PET-OMat-S (machine-learned potential) run on Rb2TeSeS4 (space group No. 1) finished: atomic volume = 33.1 A^3/atom
HSE06 run on InAlPAs (space group No. 156) finished: theoretical direct gap E_g,dir = 1.594 eV
r2SCAN run on Rh7Sn3 (space group No. 12), +3% uniaxial strain along [010] finished: lattice parameter along the a axis = 14.16 Å, unit-cell edge length b = 4.168 Å, cell parameter along the c axis = 5.520 Å, density = 11.43 g cm⁻³, mean nearest-neighbour distance = 2.688 Å, shortest Sn–X distance (X in the first shell) = 2.614 Å
optPBE-vdW run on SiH4 (space group I-43m), -2.4% biaxial strain in the (111) plane, other dimensions held (remark: doubtful) finished: directionally averaged hole effective mass (harmonic mean) = 1.425 m_e
PBEsol run on Mg2HfZrSb4 (space group No. 10) finished: density of states N(E) averaged over approximately E_F ± 0.2 eV = 0.323 states/eV per atom
PBEsol run on VPbGe (space group No. 151) finished: net magnetic moment μ = 0.12 μB/atom
vdW-DF-cx run on Mg3Pd4Al2 (space group No. 164) (remark: doubtful: it includes the strain energy of another functional's geometry) finished: formation energy from the elements = -0.70 eV/atom
optB88-vdW run on HfMn2P2 (space group No. 139) finished: density of states N(E) averaged over approximately E_F ± 0.2 eV = 0.703 states/eV per atom